DFT results

Formula, Space group, System, Method, Remark, Result
Bi2Te3-type In2Te3, -, "Au incorporated on the In sublattice, 12.5% Au substitution", DFT (LDA), -, electronic DOS in a window of about ±0.4 eV centered on the Fermi energy 0.418 states/eV per atom
Co8Pt, I4/mmm, "neutral O interstitial, 27-atom cell", r²SCAN+rVV10, -, electronic DOS in a window of about ±0.4 eV centered on the Fermi energy 0.810 states/eV per atom; spin polarization near EF -67.19 %; net spin magnetic moment per cell 46.6 Bohr magnetons; largest single-site spin moment (m_max) 2.024 Bohr magnetons
VMo4Sn, Cmmm, -, mBEEF, -, electronic DOS in a window of about ±0.4 eV centered on the Fermi energy 0.869 states/eV per atom
CrZn6, I4/mmm, -, DFT (PBEsol), -, electronic DOS in a window of about ±0.4 eV centered on the Fermi energy 0.460 states/eV per atom; largest single-site spin moment (m_max) 1.429 Bohr magnetons
MnPt12In3, P4/mmm, "Mg substituting for In (site 1 of 2), 1 in 6", DFT (r2SCAN), -, electronic DOS in a window of about ±0.4 eV centered on the Fermi energy 0.680 states/eV per atom; spin polarization near EF 8.17 %; net spin magnetic moment per cell 8.83 Bohr magnetons; largest single-site spin moment (m_max) 4.131 Bohr magnetons
Pd2Cu3Ga8, Cmmm, "Zn incorporated on the Ga sublattice (next to 4 Cu, 4 Ga and 2 Pd), 1 out of 16", hybrid DFT (HSE06), -, electronic DOS in a window of about ±0.4 eV centered on the Fermi energy 0.266 states/eV per atom
Ti5Ru6Zn, Immm, -, DFT (PBEsol), -, electronic DOS in a window of about ±0.4 eV centered on the Fermi energy 0.523 states/eV per atom
Y2RuCoSi2, P-4m2, "neutral Si-on-Co antisite, 24-atom cell", WC, -, electronic DOS in a window of about ±0.4 eV centered on the Fermi energy 0.674 states/eV per atom
CaMg3, P63/mmc, "Sr incorporated on the Ca sublattice, 1 out of 12", SOGGA, -, electronic DOS in a window of about ±0.4 eV centered on the Fermi energy 0.610 states/eV per atom
Sc4PdNi3, R-3m, "Au substituting for Pd, 1 in 4", DFT (r2SCAN), -, electronic DOS in a window of about ±0.4 eV centered on the Fermi energy 0.658 states/eV per atom
LaYSeS, R3m, "In incorporated on the Y sublattice, 1 out of 7", GAM, -, electronic DOS in a window of about ±0.4 eV centered on the Fermi energy 0.805 states/eV per atom
Y4Ru3Rh, P4/mmm, "neutral Rh-on-Ru antisite (site 1 of 3), supercell size: 32 atoms", DFT (r2SCAN), -, electronic DOS in a window of about ±0.4 eV centered on the Fermi energy 0.581 states/eV per atom
HfZrSn, P31m, -, DFT (r2SCAN), -, electronic DOS in a window of about ±0.4 eV centered on the Fermi energy 0.540 states/eV per atom
ordered Ga2.5Al0.5NAs2, Cm, "C incorporated on the N sublattice (site 1 of 2), 1 out of 6", N12, -, electronic DOS in a window of about ±0.4 eV centered on the Fermi energy 0.132 states/eV per atom
Mg3Y3Zn2Al, P31m, -, DFT (PBEsol), -, electronic DOS in a window of about ±0.4 eV centered on the Fermi energy 0.671 states/eV per atom
WPd4, R-3m, "Ag substituting for Pd (next to 12 Pd), 1 in 28", BEEF-vdW, -, electronic DOS in a window of about ±0.4 eV centered on the Fermi energy 1.062 states/eV per atom
Pd5Ag3, Cmmm, -, DFT (LDA), -, electronic DOS in a window of about ±0.4 eV centered on the Fermi energy 0.844 states/eV per atom
NbRuIr2, P4/mmm, "neutral Ir vacancy, 32-atom cell", DFT (r2SCAN), -, electronic DOS in a window of about ±0.4 eV centered on the Fermi energy 0.717 states/eV per atom
Heusler Co2MnGa, Fm-3m, "Hf substituting for Mn, 25% Hf", DFT (LDA), -, electronic DOS in a window of about ±0.4 eV centered on the Fermi energy 0.598 states/eV per atom; spin polarization near EF 51.85 %; net spin magnetic moment per cell 13.11 Bohr magnetons; largest single-site spin moment (m_max) 2.620 Bohr magnetons
K3ZrNb2O9, P-3m1, -, HISS, -, electronic DOS in a window of about ±0.4 eV centered on the Fermi energy 0.335 states/eV per atom
Cu2Cr3AsS8, R-3m, "neutral H interstitial, supercell size: 28 atoms", DFT (PBEsol), -, electronic DOS in a window of about ±0.4 eV centered on the Fermi energy 0.304 states/eV per atom; spin polarization near EF 68.43 %; net spin magnetic moment per cell 15.15 Bohr magnetons; largest single-site spin moment (m_max) 2.484 Bohr magnetons
Mo2RhPt, P4/mmm, "neutral B interstitial, supercell size: 32 atoms", rev-vdW-DF2, -, electronic DOS in a window of about ±0.4 eV centered on the Fermi energy 0.756 states/eV per atom
VFe3, Fmmm, -, MS-B86bl, doubtful, electronic DOS in a window of about ±0.4 eV centered on the Fermi energy 0.608 states/eV per atom; spin polarization near EF -41.76 %; largest single-site spin moment (m_max) 2.500 Bohr magnetons
V5Se4, I4/m, "Pt incorporated on the vanadium sublattice (12-fold site), 1 out of 15", OFR2, -, electronic DOS in a window of about ±0.4 eV centered on the Fermi energy 0.745 states/eV per atom
Ca2Pd3AgSb4, C222, "Zn substituting for Pd (5-fold site), 1 in 9", DFT (r2SCAN), -, electronic DOS in a window of about ±0.4 eV centered on the Fermi energy 0.363 states/eV per atom
ordered Sn0.3Si0.7, Imm2, -, hybrid DFT (HSE06), -, electronic DOS in a window of about ±0.4 eV centered on the Fermi energy 0.057 states/eV per atom
Ca2CuO3, Immm, "Sn substituting for Ca, 1 in 10", HSE12s, -, electronic DOS in a window of about ±0.4 eV centered on the Fermi energy 0.108 states/eV per atom
CrPt4, C2/m, "Zn substituting for Pt (site 1 of 2), 1 in 24", DFT (PBEsol), -, electronic DOS in a window of about ±0.4 eV centered on the Fermi energy 1.109 states/eV per atom; spin polarization near EF 1.11 %; net spin magnetic moment per cell 0.467 Bohr magnetons; largest single-site spin moment (m_max) 2.302 Bohr magnetons
Sc4BiAs2, P21/m, -, optB88-vdW, -, electronic DOS in a window of about ±0.4 eV centered on the Fermi energy 0.663 states/eV per atom
WRhNi2, P4/mmm, -, DFT (LDA), -, electronic DOS in a window of about ±0.4 eV centered on the Fermi energy 1.068 states/eV per atom
Sc3AsS2, C2/m, -, r²SCAN+SOC, -, electronic DOS in a window of about ±0.4 eV centered on the Fermi energy 0.448 states/eV per atom
La4BiAsSe2, P2/m, -, DFT (r2SCAN), -, electronic DOS in a window of about ±0.4 eV centered on the Fermi energy 0.442 states/eV per atom